First-principles data

crystal; symmetry; theory; remark; alloy formation enthalpy from the P2/m parent compounds NbRh and NbCo [meV/atom]
Nb₆Co₅Rh; C2/m, #12; r²SCAN; doubtful: the cell and its end members may not have kept one structure; 10.35